Computed values

According to HSE, ordered Sc₀.₅Al₀.₅N (space group No. 65) has a mean distance from Sc to its 4 nearest neighbours of 2.083 Å. According to r²SCAN, Hf₂Sc₃LuC₄ (space group No. 5) has a mean distance from Sc to its 4 nearest neighbours of 2.330 Å and a mean distance from Lu to its 4 nearest neighbours of 2.389 Å.